Calculated properties

[r²SCAN] Sr2Mn3ZnGe4 (space group P-4m2): D_calc = 5.70 g cm⁻³, signed distance to the hull of all other phases (positive above) = 6 meV/atom, cohesive energy = 3.52 eV atom⁻¹, density of states at the Fermi energy = 0.34 per eV per atom
[r2SCAN+rVV10] SiSeF8 (space group P-3): net magnetization = 0.00 Bohr magnetons per atom
[r²SCAN] Cu2Cd2O5 (space group Fdd2): D_calc = 6.96 g cm⁻³, signed distance to the hull of all other phases (positive above) = 85 meV/atom, cohesive energy = 3.55 eV atom⁻¹
[r²SCAN] Cs2HgPb (space group I-42d): D_calc = 5.77 g cm⁻³, signed distance to the hull of all other phases (positive above) = 54 meV/atom, cohesive energy = 1.44 eV atom⁻¹, density of states at the Fermi energy = 0.48 per eV per atom
[r2SCAN+rVV10] MgZnGe2As4 (space group I-4): net magnetization = 0.00 Bohr magnetons per atom
[r²SCAN] U2TiC2 (space group C2/m) (remark: the magnetic order is undecided): maximum local moment m_max = 0.28 μ_B, net magnetization = 0.00 T, magnitude of the spin polarization at the Fermi level = 0.00 %, energy change from FM to the most stable non-FM ordering = -1 meV per magnetic atom
[r2SCAN+U] CuCd4O5 (space group P-1): theoretical smallest direct gap = 0.35 eV
[r2SCAN+rVV10] Ta3Ir3Bi2 (space group P2_1/c): D_calc = 15.57 g cm⁻³, signed distance to the hull of all other phases (positive above) = 67 meV/atom, cohesive energy = 7.03 eV atom⁻¹, density of states at the Fermi energy = 0.46 per eV per atom
[r²SCAN] Cr5AlC4 (space group P63/mmc): V/N = 10.0 Å³ per atom
[r2SCAN+U] MnV2O4F2 (space group P42/mnm): modulus of rigidity (G) = 79 GPa, Young's modulus E = 206 GPa
[r²SCAN] ThTi6N2 (space group P1): D_calc = 6.50 g cm⁻³, signed distance to the hull of all other phases (positive above) = 47 meV/atom, cohesive energy = 5.77 eV atom⁻¹, density of states at the Fermi energy = 0.66 per eV per atom
[r2SCAN+rVV10] Ag2SnTe3 (space group Immm): modulus of rigidity (G) = 25 GPa, Young's modulus E = 66 GPa
[r²SCAN] PdGa2O3 (space group P2_1/m) (remark: the magnetic order is undecided): net magnetization = 0.07 Bohr magnetons per atom
[r²SCAN] VPO5 (space group C2/c): modulus of rigidity (G) = 56 GPa, Young's modulus E = 147 GPa
[r2SCAN+U] Mo5O12 (space group Ia-3d): D_calc = 3.91 g cm⁻³
[LDA against the same mixture relaxed again] Nb5Si3 (space group I4/mcm), compare: mixture: LDA energy relative to the mixture of competing phases = -54 meV/atom
[r²SCAN] SrMo2O4 (space group Pmmn): theoretical band gap E_g = 0.00 eV
[r2SCAN+U+rVV10] FeCl2 (space group P-3m1): D_calc = 3.25 g cm⁻³ [observed: FeCl2 (CdCl2 type, R-3m): density = 3.16 g/cm³ (artificial material)]
[HSEsol] LiAlSe2 (space group I-42d): enthalpy of formation = -1.23 eV atom⁻¹
[r2SCAN+U] LiCr2NbVO8 (space group Cc): compression modulus = 112 GPa
[r2SCANh] Ag2ScInTe4 (space group I-4): V/N = 34.1 Å³ per atom
[r2SCAN+U] SrCo6O11 (space group P6_3/mmc): enthalpy of formation = -1.37 eV atom⁻¹
[r²SCAN] Y2ZnRuO6 (space group Pmmm): theoretical smallest direct gap = 0.78 eV
[r2SCAN+rVV10] Be3Sb2P4 (space group P-1): V/N = 19.4 Å³ per atom